{"compound": "cubic diamond (carbon)", "system": "magnesium substitutional complexed with hydrogen in an interstitial position, charge 0, spin 1/2, about Cs symmetry, nucleus: C with 3 C at 1.46 to 1.53 Å and 1 Mg at 1.80 Å, with the most spin, mean of 2 alike", "method": "PBEsol on HSE06 geometries", "isotropic ¹³C hyperfine coupling constant [MHz]": 24.6, "dipolar ¹³C hyperfine coupling constant T (A∥ = a_iso + 2T) [MHz]": 33.6, "net unpaired spin inside the atomic Voronoi polyhedron [electrons]": 0.272}
{"compound": "4H-silicon carbide", "space_group": "P6₃mc", "system": "nitrogen dopant on a carbon site complexed with a sulfur dopant on a carbon site, 4H polytype, charge 0, spin 1/2, on the hexagonal site of C and the quasi-cubic site of C, about Cs symmetry, nucleus: C with 4 Si at 1.84 to 1.89 Å, 1.84 Å from the atom with the most spin", "method": "r2SCAN on HSE06 geometries", "remark": "probably depends on the cell's size; rough, as it's sensitive to the k-mesh; in a test radical the isotropic part was over 25% off the all-electron value", "isotropic ¹³C hyperfine coupling constant [MHz]": 49.1, "dipolar ¹³C hyperfine coupling constant T (A∥ = a_iso + 2T) [MHz]": 1.27}